First-principles data

| formula | functional | remark | Ea from the adsorbed reactant [eV] |
|---|---|---|---|
| CCHCCHCC* fragmentation step giving CCHCC* + CHC* on an Ru(10-15) slab | RPBE//rev-vdW-DF2 | - | 0.95 |
| surface reaction MoO(C6H6)_ads → Mo(C6H6)_ads + O_ads on single-crystal Mo(110) | rev-vdW-DF2 | this method missed its lab check; the saddle has no imaginary mode on a rigid slab; the barrier may be too low, as DFT didn't follow the whole path | 0.86 |